Calculated properties

| Crystal | Symmetry | System | Theory | Remark | Result |
|---|---|---|---|---|---|
| Al3Hf | I4/mmm | additional atom of chlorine, having taken the site of one Al, which it pushed off, D022 structure | r²SCAN | - | relaxation volume (256-site supercell) 18.8 Å³; distance from the defect atom to the nearest Hf atom 2.63 Å |
| zirconium disilicide | Cmcm | isolated [100] wire in vacuum, 0.59 nm in diameter,, 6 atoms per repeat, as Zr2Si4, 300 K, current along the wire | r²SCAN | not checked against measurements; magnetic here, unlike the bulk, perhaps spuriously | ballistic conductance (Fermi level shifted by -0.2 eV) 4.08 G₀; ballistic conductance (Fermi level shifted by -0.1 eV) 1.93 G₀; ballistic conductance (Fermi level shifted by +0.1 eV) 2.11 G₀; ballistic conductance (Fermi level shifted by +0.2 eV) 1.09 G₀ |
| amorphous phase of HfSiO4 | - | reaction Hf-O + H2S → Hf-SH + H-O of one molecule with one Hf-O bond, at one 2 Å bond picked for a low transition state, with the attacked Hf bonded to 6 O, and the leaving O to 1 Si and 1 Hf at an angle of 164° to the bond | PBE0-D3(BJ) on r2SCAN+rVV10 geometries | a learned potential made the glass; the attacked bond doesn't fully break; a higher saddle may lie on the way | calculated gap of the cell at Γ (at the transition state) 6.19 eV |
| reaction SiH3Cl* → SiH2Cl* + H* on Si-terminated IrSi(011) (axes b < a < c) precovered with 19.1 Ir per nm² | - | 1.57 nm² cell | r2SCAN+rVV10//rev-vdW-DF2 | the same calculation in rev-vdW-DF2 missed its lab check on clean surfaces' barriers; the saddle is mainly another motion than the bond's breaking; the clean surface's value is doubtful | energy of the transition state less that on the clean surface, both relative to the gas -0.14 eV |
| monoclinic HfO2(-111) hydroxylated to 2.3 bridged and 2.3 terminal OH groups/nm² | - | C atom (bonded to 3 H and O; C-O 1.43 Å; one of 3 alike) of intact adsorbed Ti(OMe)4, coverage 0.76 per nm² | r2SCAN+rVV10 | a bond of the surface opens | bond length C-H 1.09 Å; height above the adsorbate-free surface's top heavy atom 1.5 Å |
| amorphous GeS2 | - | reaction S-S + HBr → S-Br + H-S of one molecule with one S-S bond, at one 2.06 Å bond picked for a low product, with the attacked S bonded to 1 S and 1 Ge, and the leaving S to 1 S and 1 Ge at an angle of 114° to the bond, at the transition state | r2SCAN+rVV10 | a learned potential made the glass | Bader charge of the attacked S -0.18 e; Bader charge of the leaving S -0.01 e; Bader charge of the molecule's Br -0.60 e; Bader charge of the transferred H 0.11 e |
| SnS2/In2Te3 heterobilayer with polar α-In2Se3-type In2Te3 | - | 2×2 on √3×√3 cells, rotated by 30°, the polar layer strained to fit, the polar layer's dipole away from SnS2, which lies on its sixfold side | r2SCAN+rVV10 | not checked against measurements | interlayer binding energy 12.40 meV/Å²; interlayer spacing between the facing atomic planes 3.550 Å; electrostatic potential step (vacuum above minus below) -1.048 V; electron transfer from the polar layer to SnS2 1.23 ×10¹² cm⁻² |
| disilicon dinitride oxide | - | struck O lattice atom, sinoite structure, axes c < b < a, bonded to 2 Si, 200-atom cell at 0 K, kicked along [-0.18 0.26 1], 61° from pointing at a bonded neighbour, on a line that passes 1.3 Å from the N atom 2.5 Å ahead | r2SCAN molecular dynamics | this method missed its lab check in oxides; from the kinematics of one head-on collision with a free atom | minimum Xe ion energy to give the threshold recoil (for any lasting damage) 46.5 eV; minimum electron energy to give the threshold recoil (for any lasting damage) 118 keV |
| Ta_3 cluster on Mo(110) with a 1/2 ML (2×1) O overlayer in threefold hollows | - | lowest form found, including any reaction with the surface | PBEsol | the same calculation in r2SCAN+rVV10 missed its lab check; it reacts with the surface, and a lower structure may well be missing | binding energy per atom against isolated adatoms (positive if bound) 1.25 eV; energy per atom relative to the bulk metal 0.18 eV; binding energy per atom against free atoms (positive if bound) 8.75 eV |
| bare (100)-oriented germanium surface with asymmetric dimers in a primitive (2×2) pattern | - | Cl atom (bonded to Ta, and to Ge of the surface) of intact adsorbed TaCl5, coverage 0.78 per nm² | HSE06 ΔSCF on r2SCAN+rVV10 geometries | its lab check passed, but had no case like this | core-level Cl 2p3/2 binding energy (from the vacuum level of the adsorbate-free surface, calibrated to one measured line) 203.65 eV |
| hydroxylated α-Al2O3(0001) (15.3 bridging OH/nm²) | - | band of the O-H stretch of weakly hydrogen-bonded OH bonded to two Al (the lower in wavenumber of 2 such; one mode per cell) at the reacting site before the step O-H* + O-SiMe2(NMe2)* → (O)2SiMe2* + HNMe2 (earlier: SiMe2(NMe2)2 binds at O-H and loses NMe2 as HNMe2), 1.4 nm² cell | rev-vdW-DF2 | not checked against measurements | infrared intensity (per cell, field normal to the surface) 24 km/mol |
| tungsten | Pm-3n | migration of the Pd interstitial | PBEsol on r2SCAN geometries | not checked against measurements; activation energies built on it missed their lab check | migration barrier (in all three dimensions) 0.41 eV |
| amorphous 1:1:2 indium-gallium-zinc oxide | - | Ga atom (neighbours O at 1.82, 1.88 and 1.91 Å; nearest metal Zn at 2.89 Å; 4.85 Å from the defect) with the most spin in its sphere at an O vacancy (charge +1; the missing O was bonded to 2 Ga and 1 Zn; nearest metals Ga at 1.9 Å, Zn at 2.3 Å, Ga at 2.4 Å, Zn at 3.1 Å and Ga at 3.5 Å) | LAK on r2SCAN geometries | not checked against measurements; a learned potential made the glass; the isotropic part lacks core polarization; this form is never the stable one in HSE06 | isotropic ⁶⁹Ga hyperfine coupling 2021 MHz; principal ⁶⁹Ga hyperfine value (smallest in size) 1954 MHz; principal ⁶⁹Ga hyperfine value (middle in size) 1955 MHz; principal ⁶⁹Ga hyperfine value (largest in size) 2153 MHz |
| inward diffusion of Cl at the Al/Rh-terminated RhAl(110) surface | - | 1.3 Cl atoms/nm², from its most stable site on the surface to that 2.15 to 4.3 Å deep | RPBE + harmonic transition-state theory on rescaled rev-vdW-DF2 geometries and vibrations | not checked against measurements; the saddle leads to a state with a displaced host atom | log10 of the rate constant in s⁻¹ (200 °C) -75.2; log10 of the rate constant in s⁻¹ (300 °C) -60.0; log10 of the rate constant in s⁻¹ (400 °C) -49.3 |
| clean Ru(0001) surface after uptake of 11.9 I atoms/nm² | - | 0.76 nm² cell | rev-vdW-DF2//r2SCAN+rVV10 | a rebuilt layer, which a real surface needn't reach; r2SCAN+rVV10 missed its lab check on level shifts | work function 5.78 eV; change in work function from the unmodified surface 0.55 eV |
| association complex formed by TiH3Br and BH3 in the gas phase before they exchange ligands to yield TiH4 and BH2Br | - | singlet | PW6B95-D3(BJ)//ωB97X-D3(BJ) | not checked against measurements | enthalpy at 298 K relative to the separated reactants -253.2 kJ/mol |
| amorphous 3:2:1 indium-gallium-zinc oxide | - | O atom (bonded to 2 In and 1 Ga; 3.16 Å from the defect) at an O vacancy holding two H (charge +2; as one H on metal and a hydroxyl; the missing O was bonded to 2 In and 1 Ga; nearest metals In at 2.0 Å, In at 2.1 Å, Ga at 2.8 Å, Ga at 3.0 Å and Ga at 3.4 Å) | r²SCAN | not checked against measurements; a learned potential made the glass; without the cell's charged background, about 0.2 eV higher per unit of positive charge; with the core hole its sign may differ | initial-state O 1s binding-energy shift (relative to its element's mean in the defect-free film) -0.28 eV; initial-state O 1s binding-energy shift (relative to the same atom without the defect) -0.12 eV |
| 2H-WSe2 | P63/mmc | Cl on Se's site next to interstitial H, 2H polytype, at the measured lattice, charge -1, Cs symmetry, local vibrational mode: the highest of 3 | HSE06 | - | harmonic wavenumber 1357 cm-1 |
| clean AlN(10-10) surface | - | etch step CCl4(g) → CCl3 (on 2 Al) + Cl (on 1 Al), where the CCl3 is held only through its Cl, with no bond from its C to the surface (CCl4 breaking its C-Cl bond), 0.93 nm² cell | HSE06-D3(BJ)//r2SCAN+rVV10 | - | calculated gap of the thin slab with its surface states (before the step) 3.89 eV; highest occupied level of the slab (before the step, relative to vacuum) -6.34 eV; lowest unoccupied level of the slab (before the step, relative to vacuum) -2.45 eV; calculated gap of the thin slab with its surface states (at the transition state) 1.08 eV |
| HF2⁻-induced splitting of SiH2(OH)-SnH3 (SiGeSn model cluster) at its Si–Sn bond under aqueous conditions | - | 3 further explicit waters, etchant at 1 mol/L, an alternative to the lowest path found, direct path with no adduct | DLPNO-CCSD(T)/CBS//B3LYP-D4 plus ωB97M-V/SMD solvation | this method missed its lab check | Gibbs energy barrier at 25 °C (largest rise from the reactants or any minimum reached first) 68.8 kJ/mol |
| gaseous Ru(allyl)Cl(CO)3 | - | name: (allyl)tricarbonylchlororuthenium | binary-encounter-Bethe (BEB) theory on G0W0 levels//ωB97X-D3(BJ) | not checked against measurements | electron-impact ionization rate coefficient (Maxwellian electrons, kT = 2 eV) 7.7e-16 m³/s; electron-impact ionization rate coefficient (Maxwellian electrons, kT = 3 eV) 5.7e-15 m³/s; electron-impact ionization rate coefficient (Maxwellian electrons, kT = 5 eV) 3.5e-14 m³/s; electron-impact ionization rate coefficient (Maxwellian electrons, kT = 10 eV) 1.8e-13 m³/s |
| Al(N(CH3)2)Cl2 adsorbed on Al-terminated NiAl(100) | - | - | RPBE//rev-vdW-DF2 | the same calculation in rev-vdW-DF2 missed its lab check on binding energies | harmonic free energy of adsorption at 10 Pa (200 °C) -0.44 eV; harmonic free energy of adsorption at 10 Pa (300 °C) -0.15 eV; harmonic free energy of adsorption at 10 Pa (400 °C) 0.14 eV |
| excess chlorine atom in a-Mo2C | - | mean over cells, without zero-point energy | RPBE on rescaled r2SCAN geometries | not checked against measurements; a site's energy may be too low, if the glass itself settled; a most stable site has a host atom moved to another place, and a lower one may have been missed; the glass itself settled at a site, which makes this unsure; a learned potential made the glass | solution energy at the most stable site (per atom, from Cl2 gas) 1.36 eV |
| (0001) surface of β-Si3N4 bearing 6.0 NH2 and 6.0 NH per square nanometer | - | band of the bend of CH bonded to two C and Ru (mixed with the C-C stretch of CH bonded to two C and Ru; the highest in wavenumber of 4 such; one mode per cell) at the reacting site after the step N-H* + Ru(EtCp)(dmpd) → N-Ru(EtCp)* + Hdmpd (dmpd = 2,4-dimethylpentadienyl), 1.5 nm² cell | r2SCAN+rVV10 | not checked against measurements; the product may have lower forms | infrared intensity (per cell, field normal to the surface) 0.1 km/mol |